compound  system  functional  remark  change in defect formation energy on segregation from bulk Si (negative values favour segregation) [eV]
diffusion of the Ge interstitial or interstitialcy along the Σ19 (331)[1-10] symmetric tilt grain boundary in diamond-cubic Si  charge 0  DD-PBE0  not checked against measurements  -1.41